Simulation summary

- RuO4 adsorbed on bare monoclinic HfO2(001), coverage 0.95 per nm², intact: HSE06-D3//r²SCAN+rVV10 (remark: not checked against measurements; the surface is metastable, as it has a lower form; a bond of the surface opens) binding energy to the surface (negative if bound) -3.58 eV
- organosilicate glass (SiCOH) with CH3/Si = 1/3 (Si30C10O55H30 model), reaction Si-CH3 + HBr → Si-Br + CH4 of one molecule with one Si-CH3 bond, representative scissile bond of 1.83 Å, attacked Si center bearing 3 O and 1 C, departing C bearing 3 H and 1 Si, angled 110°, 111° and 111° from that bond: r²SCAN on r²SCAN+rVV10 geometries (remark: not checked against measurements; the glass is a bond-switching model) encounter complex energy relative to the infinitely separated molecule and glass 0.16 eV
- amorphous In-Zn oxide (In:Zn = 2:1), In atom (bonded to 5 O; 3.75 Å from the defect) at interstitial H (charge -1; as a hydroxyl; nearest metals In at 2.4 Å, In at 2.7 Å, In at 2.7 Å, In at 3.3 Å and In at 3.4 Å): r2SCAN (remark: not checked against measurements; a learned potential made the glass; it may ionize in a larger cell; metals trap two of the electrons, and in HSE06 such forms are almost never as stable as charge +1; without the cell's charged background, about 0.2 eV higher per unit of positive charge; with the core hole its sign may differ) initial-state indium 1s core-electron binding energy minus its mean value in the film without defects 0.09 eV, initial-state indium 1s core-electron binding energy minus that of the same atom without the defect 0.18 eV
- silanol-terminated SiO2(101) in the α-cristobalite structure, αOH = 4.9 OH/nm² (single silanols only), reaction O-WF5* + AlMe3 → O-WMeF4* + AlMe2F (ligand swap with a co-reactant; following O-H* + WF6 → O-WF5* + HF; the grafted W is bonded to one O of the surface), 1.63 nm² supercell: r²SCAN+rVV10 R(W-C) in the transition-state geometry, new bond 3.19 Å, R(Al-F) in the transition-state geometry, new bond 1.87 Å, R(C-Al) in the transition-state geometry, bond broken 2.00 Å, R(W-F) in the transition-state geometry, bond broken 2.00 Å, lower-bound estimate of the transition structure's imaginary frequency 70 cm-1
- cubic yttrium(III) oxide (space group Ia-3, cubic), O_i-O_i pair, charge -1, spin 1/2, about C1 symmetry, nucleus: Y with 7 O at 2.22 to 2.47 Å, 2.31 Å from the atom with the most spin: r²SCAN on HSE06 geometries (remark: this charge is never the stable one; the isotropic part lacks core polarization) ⁸⁹Y Fermi contact coupling a_iso -6.35 MHz, ⁸⁹Y dipolar hyperfine coupling constant T (A∥ = A_iso + 2T) -2.46 MHz
- In-Ga-Zn oxide (amorphous, 1:4:1 metal atomic ratio), Ga atom (bonded to 5 O at 1.81 to 2.17 Å), undefected host, quenched structure no. 4: r2SCAN (remark: such values missed their lab check; a learned potential made the glass) ⁷¹Ga quadrupolar coupling constant C_Q 12.3 MHz, asymmetry parameter of the nuclear quadrupole interaction 0.31
- In-Ga-Zn oxide (amorphous, 1:3:2 metal atomic ratio), Zn atom (bonded to 4 O; 3.93 Å from the defect) at an O vacancy holding two H (charge +2; as one H on metal and a hydroxyl; the missing O was bonded to 1 Ga and 3 Zn; nearest metals Zn at 1.8 Å, Zn at 1.9 Å, Ga at 2.2 Å, Zn at 2.9 Å and Ga at 3.3 Å): LAK on r²SCAN geometries (remark: such values missed their lab check; a learned potential made the glass) C_Q (e²qQ/h) of ⁶⁷Zn -6.8 MHz
- GaAs (space group F-43m), Sn on Ga's site at the Ga core of the Lomer edge dislocation, Burgers vector 1/2⟨110⟩, line along ⟨110⟩, glide plane (001), core structure: 5/7 ring, one defect per 16.0 Å of line: r2SCAN (remark: the crystal between the cell's cores is strongly sheared) distance between tin and its closest atom in the bulk, charge +1 2.60 Å, Lowdin charge of Sn, bulk defect in charge state +1 0.50 e
- In-Ga-Zn oxide (amorphous, 1:1:2 metal atomic ratio), In atom (bonded to 5 O; 3.17 Å from the defect) at an O vacancy with one H 2.1 Å away (charge -1; as H on metal; the missing O was bonded to 2 Ga and 1 Zn; the metals nearest to the vacant site are Ga at 1.4 Å, Ga at 1.4 Å, Zn at 2.1 Å, In at 3.1 Å and Zn at 3.1 Å): r2SCAN (remark: not checked against measurements; a learned potential made the glass; metals trap two of the electrons, and in HSE06 such forms are almost never as stable as charge +1; without the cell's charged background, about 0.2 eV higher per unit of positive charge; with the core hole its sign may differ) initial-state indium 1s core-electron binding energy minus its mean value in the film without defects 0.12 eV, initial-state indium 1s core-electron binding energy minus that of the same atom without the defect -0.03 eV
- rutile GeO2 (space group P42/mnm), Ni on Ge's site, charge -1, spin 1/2, about D2h symmetry, nucleus: Ge with 6 O at 1.85 to 1.92 Å, 2.84 Å from the atom with the most spin, mean of 2 alike: HSE06 germanium-73 quadrupole coupling constant (QCC) -21.5 MHz, nuclear quadrupole coupling asymmetry η 0.86, atomic spin population (Voronoi partitioning) 0.000 electrons
- gas-phase electron-impact dissociative ionization of Nb(tBu)F4 to NbF4 + tBu⁺ + 2 e⁻: ωB97M-V//ωB97X-D3(BJ) (remark: not checked against measurements) thermochemical reaction threshold ΔE(0 K) 8.58 eV
- dissociation of adsorbed CH3CH2OH into adsorbed CH3CH2O and H on CH2CHCH2-precovered Rh(111) (3.0 CH2CHCH2 per nm²), supercell area of 1.01 nm²: optB88-vdW//rev-vdW-DF2 (remark: the same calculation in rev-vdW-DF2 missed its lab check on clean surfaces' barriers; any barrier to entering the layer is left out) apparent activation energy relative to the gas-phase reactant 0.03 eV
- wurtzite AlN (space group P63mc), Ge on Al's site next to Hf on Al's site, charge +1, spin 1/2, about C1 symmetry, nucleus: Hf with 4 N at 2.02 to 2.08 Å, part of the defect, 2.89 Å from the atom with the most spin: HSE06 (remark: this charge is never the stable one) atomic spin population (Voronoi partitioning) 0.191 electrons, s-orbital spin population in the atom's PAW sphere 0.002 electrons, PAW-sphere p spin population of the atom 0.011 electrons, d-orbital spin population in the atom's PAW sphere 0.093 electrons
- pristine β-Si3N4(0001), Si atom (in SiH2; bonded to 2 H, and to N and Si of the surface) of reacted Si2H6 (split into SiH2 (on N and Si), H (on Si) and SiH3 (on N and Si)), coverage 0.67 × 10¹⁴ cm⁻²: r²SCAN on r²SCAN+rVV10 geometries (remark: the surface is metastable, as it has a lower form; other products may be lower) atoms-in-molecules (AIM) charge on Si in the ground state 2.21 e, Q_Bader of Si (final state, incl. core-hole charge) 1.22 e, screening electrons gained by the adsorbate with the core hole (Bader count, which overstates charge transfer) 1.17
- CO adsorbed on TiN(111) with F occupying all sites of the next N layer, not dissociated, surface concentration 1.08E14 cm-2: vdW-DF2 (remark: an idealized termination; a bond of the surface opens) length of the shortest adsorbate-to-surface C-Ti bond 1.90 Å
- elemental silicon (Si) (space group Fd-3m, cubic), ordered alloy with sulfur at a site fraction x = 1/16 on the silicon sublattice, charge-neutral Si15S cell with R3m symmetry: r2SCAN (remark: a metastable form, as the cell has a lower one with no load; good to about 1 Å³) misfit volume per S solute atom with respect to the pure host -0.8 Å3
- the reaction H2* → 2 H* on Si-terminated tetragonal WSi2(112) precovered with 9.6 N per nm², 1.24 nm² cell: r²SCAN+rVV10//rev-vdW-DF2 (remark: the same calculation in rev-vdW-DF2 missed its lab check on clean surfaces' barriers; the surface itself rearranges; the layer rearranges into a lower form than its reference; the layer has a lower arrangement that the search missed; counts from the reactant's rearranged layer; the top may be too high, as its layer is in a higher form than the reactant's; may include a further rebuilding of the surface) activation barrier relative to the adsorbed reactant 1.19 eV
- reaction Ni(CH2CHCH2)(Cp)* → Ni(CH2CHCH)(Cp)* + H* on Al/Ni-terminated NiAl(110) precovered with 22.4 Ni per nm², supercell area of 0.94 nm²: RPBE//rev-vdW-DF2 (remark: the surface itself rearranges; the layer rearranges into a higher form than its reference, and a lower one may exist; only an estimate, as no saddle converged) apparent activation energy relative to the gas-phase reactant -0.88 eV
- aqueous [Co(CH2N5)(CH3N5)(OH)(H2O)3]⁺, octahedral, singlet, ligand bound by 2 ring N, protonated at ring N; ligand, in any protonation state: 5-aminotetrazolate: ωB97M-V/SMD//B3LYP-D4 with no outer waters lowest Wiberg bond order from Co to the ligand's ring N 0.43, highest Wiberg bond order from Co to the ligand's ring N 0.47, Co–hydroxido Wiberg BO 0.56, min. Co–O(aqua) Wiberg bond order (WBO) 0.26, largest Co–water Wiberg bond order 0.28
- Ge(100)-(2×1), with one I on each dimer atom, etch step (*Ge)2(*GeI)GeI + I(g) → (*Ge)2GeI2 + *GeI• (I• breaking the Ge-Ge dimer bond), 1.28 nm² cell: HSE06-D3(BJ)//r²SCAN+rVV10 (remark: not checked against measurements; without the halogen atom's spin-orbit coupling) E_ads before reaction (negative = bound) -0.58 eV
- glassy Ga2O3, O atom (bonded to 3 Ga; 3.24 Å from the defect) at an O vacancy (charge 0; the missing O was bonded to 3 Ga; nearest metals Ga at 1.4 Å, Ga at 1.5 Å, Ga at 2.8 Å, Ga at 3.2 Å and Ga at 3.3 Å): r2SCAN (remark: such values missed their lab check; a learned potential made the glass) electric quadrupole coupling constant C_Q of the O-17 nucleus 6.67 MHz, asymmetry parameter of the nuclear quadrupole interaction 0.03
- cubic platinum (Pt) (space group Fm-3m, cubic), bound vacancy–phosphorus pair, relative to the vacancy-free host, P adjacent to 8 Pt, PH3 as P source and H2 as by-product: RPBE on rescaled r²SCAN geometries (remark: not checked against measurements; run without spin, though r2SCAN would give the crystal moments) E_sol (no ZPE) 0.10 eV, ΔE_sol (with r2SCAN ZPE correction) -0.09 eV
- SiH4* → SiH3* + H* on CsCl-type RuSi(110), Ru/Si termination, 6.2 CO per nm² precoverage, supercell area of 0.97 nm²: RPBE//rev-vdW-DF2 ETS − E(separately adsorbed products) 0.91 eV, apparent activation energy relative to the gas-phase reactant 0.67 eV, transition-state energy relative to that on the clean surface, both referenced to the gas phase 1.20 eV
- Ni(CH2CHCH2)2* → Ni(CH2CHCH2)(CH2CCH2)* + H* step on Si-terminated NiSi2(111) at a N(CH3)2 precoverage of 2.6 nm⁻², supercell area of 1.15 nm²: RPBE//rev-vdW-DF2 (remark: the barrier may be too low, as DFT didn't follow the whole path; the reactant is unbound in this method, so this means little) activation barrier relative to the adsorbed reactant 1.48 eV
- gas-phase protolysis SiCl(CH3)2(N(CH3)2) + HCl → SiCl2(CH3)(N(CH3)2) + CH4: PBE0-D3(BJ)//ωB97X-D3(BJ) ΔrH(298 K) -97.0 kJ mol⁻¹
- Ga vacancy near the interface of SiO2 on the polar faces of Al0.25Ga0.75N, 0.8 Å into the Al0.25Ga0.75N from interface 1, the metal face, (0001), of Al0.25Ga0.75N against SiO2, at a site bonded to 3 N + 1 O: HSE06 (remark: one site in one model; a metastable level; includes a wider rearrangement of the stack; not converged with the cell's size; this method missed its lab check; includes rebonding) position of the vertical -2 → -1 level above the top of the valence band of Al0.25Ga0.75N 1.29 eV, E_rel (q: -2 → -1, after the vertical transition) 0.89 eV, 1D configuration coordinate offset ΔQ, charge states -1/-2 30.5 amu^½ Å
- single Al atom adsorbed on Ir(100): PBEsol (remark: the same calculation in r2SCAN+rVV10 missed its lab check on metal adatoms) adatom adsorption energy, E_ads = E(slab+atom) − E(slab) − E(atom) -5.888 eV
- MgO (space group Fm-3m), Pd on Mg's site, net spin 0 μB at charge +2 and 1 μB at charge +1: r2SCAN (remark: such values missed their lab check) Franck–Condon relaxation energy in charge state +2 after a vertical transition from charge state +1 1.24 eV, Huang–Rhys factor S for relaxation in charge state +2 from the geometry of charge state +1 17, ħω_eff, charge state q = +2, along the +2/+1 configuration coordinate 65 meV, Franck–Condon relaxation energy in charge state +1 after a vertical transition from charge state +2 1.40 eV, Huang–Rhys factor S for relaxation in charge state +1 from the geometry of charge state +2 20, ħω_eff, charge state q = +1, along the +2/+1 configuration coordinate 65 meV
- CH3NC(CH3)NCH2 on B-precovered Ru(10-15) (23.6 B/nm²), supercell area of 1.35 nm²: RPBE//rev-vdW-DF2 (remark: the same calculation in rev-vdW-DF2 missed its lab check on clean surfaces; the surface itself rearranges; the search may have missed a lower arrangement of the layer) ΔE_ads (negative for stable adsorption) -4.01 eV, shift in adsorption energy vs. the clean surface (positive if weaker) -1.69 eV
- cubic ruthenium monoaluminide (RuAl) (space group Pm-3m, cubic), point defect Ca_Al: RPBE on r²SCAN geometries (remark: not checked against measurements) Ca impurity formation energy, referenced to bulk Ca and bulk Al 3.60 eV
- bare Cu(110) substrate, ordered monolayer of the phosphonic acid C10H6F17O3P (R-PO(OH)2 → RPO3H* + ½ H2, R = 1H,1H,2H,2H-perfluorodecyl), surface density 2.79 molecules per nm², 1 in each cell: rev-vdW-DF2 (remark: not checked against measurements) substrate workfunction (WF) before SAM deposition 4.72 eV
- θ-aluminium oxide (space group C2/m, monoclinic), point defect Si_Al, charge 0, spin 1/2, on the Al site with 4 O at a mean 1.77 Å, about C1 symmetry, nucleus: O with 3 Al at 1.77 to 1.85 Å, 3.22 Å from the atom with the most spin: HSE06 (remark: this charge is never the stable one) PAW-sphere p spin population of the atom 0.016 electrons